Simulation summary

La6PS5 (010) in C2/m, no. 12, film 6.2 angstroms in thickness by r2SCAN+SOC (remark: doubtful: it includes the strain energy of another functional's geometry) → surface energy γ 1.01 J m⁻²
PtNi2Cu4 in R3m, no. 160, Co_{Cu} (next to 6 Cu, 3 Ni and 3 Pt), Co doping level: 25% by r2SCAN meta-GGA → density of states within about 0.4 eV of the Fermi energy 0.747 states/eV per atom, spin polarisation of the electronic states near the Fermi level -54.08 %, total spin magnetic moment of the cell 3.083 μ_B, largest local magnetic moment (spin contribution) 1.997 μ_B
BaPd3Ga4 in P4/mmm by SOGGA → density of states within about 0.4 eV of the Fermi energy 0.455 states/eV per atom
Ca2CdO3, (001) film, about 10 Å thick ({110} on the underlying cubic axes), with Sr for the outermost Ca by PBEsol+D4 → E_vac − E_VBM 2.76 eV
CrGa2Sb2 (010) in Ibam, no. 72, film 11.7 angstroms in thickness by r2SCAN meta-GGA → surface energy γ 0.45 J m⁻²
Co7Al in Fm-3m, no. 225, Ga_{Co} (next to 12 Co), on 1 of 28 sublattice sites by GGA-PBEsol → substitutional energy -0.56 eV
2H-BaNiO3, W_{Ni}, on 1 of 6 sublattice sites by r2SCAN+rVV10 → substitutional energy -4.68 eV
Y2Zn2Al (100) in P4/mbm, no. 127, film 6.9 angstroms in thickness by GGA-PBEsol → density of states within about 0.2 eV of the Fermi energy 0.959 states/eV per atom
melanothallite (Cu2OCl2), P_{O}, on 1 of 6 sublattice sites by r2SCAN meta-GGA → density of states within about 0.4 eV of the Fermi energy 0.551 states/eV per atom
HfRu2Ge in Fm-3m, (110) surface, 4.4 Å film by PBEsol+DMFT → long-time d-shell moment in the paramagnet (maximum over sites) 0.123 μ_B, maximum instantaneous local moment of a d shell 1.482 μ_B, effective mass enhancement 1.169
Ti6CoSb2 in P-62m, no. 189 by HSE06 hybrid DFT → density of states within about 0.4 eV of the Fermi energy 0.636 states/eV per atom
Ti3Cu2Ga in P4/mmm, no. 123, Al_{Ga}, on 1 of 4 sublattice sites by HISS → density of states within about 0.4 eV of the Fermi energy 0.718 states/eV per atom
Hf3TiS8 in P2, no. 3, Lu_{Hf} (site 2 of 3), on 1 of 6 sublattice sites by r2SCAN meta-GGA → lattice parameter a 5.715 Å, b 7.176 Å, lattice parameter c 6.334 Å, ⟨dNN⟩ (dopant site, 6-fold coordination) 2.641 Å, relative variation of the volume per atom 1.560 %
SrFeB (100) in P4/nmm, no. 129, film 5.5 angstroms in thickness by r2SCAN meta-GGA (remark: doubtful: it includes the strain energy of another functional's geometry) → surface energy γ 1.37 J m⁻²
Ti2InN MAX phase, Rh_{In}, on 1 of 8 sublattice sites by optPBE-vdW → density of states within about 0.4 eV of the Fermi energy 0.536 states/eV per atom
16H polytype of CdI2 in P63mc, no. 186, sheet, number of layers: 2 by r2SCAN+rVV10 → EA 3.82 eV
Ca4La in R-3m, neutral Ca vacancy (next to 12 Ca), 35-atom cell, Ca-rich by HSE06 hybrid DFT (remark: doubtful: it includes the strain energy of another functional's geometry) → formation enthalpy 1.05 eV
Ca3NTe in Pm-3m, no. 221, V_{Te}[0], 40-atom simulation cell by AM05 → density of states within about 0.4 eV of the Fermi energy 0.467 states/eV per atom
LaCu2Bi2S2O4 in C2/m, no. 12, I_{S}, on 1 of 8 sublattice sites by SG4 → density of states within about 0.4 eV of the Fermi energy 0.283 states/eV per atom
AuCu2Ag4In2 in Cm by GGA-PBEsol → ΔEf -0.03 eV per atom
MgCd4O5 (100) in I-4, no. 82, film 3.9 angstroms in thickness by GGA-PBEsol → average nearest-neighbor distance 2.021 Å, z_max − z_min of the slab's atomic positions 2.222 Å, min. internuclear distance 1.939 Å
AgZnInSe3 in Cm, (010) surface, 8.3 Å film by r2SCAN meta-GGA → surface energy γ 0.33 J m⁻²
In2S3 in R-3c, Ni substituting for In, 1 in 12 by r2SCANh → calculated max. energy gap near EF 1.081 eV, calculated E_gap (HOMO-LUMO) 0.000 eV, total spin magnetic moment of the cell 1 μ_B, largest local magnetic moment (spin contribution) 1.185 μ_B [measured: undoped In2S3 (β, I41/amd): band gap 2.1 eV (indirect)]
ScURe4 in P63mc by DFT-LDA (remark: doubtful: it includes the strain energy of another functional's geometry) → mixing energy relative to URe2 and ScRe2 in the P63/mmc structure 101.1 meV per atom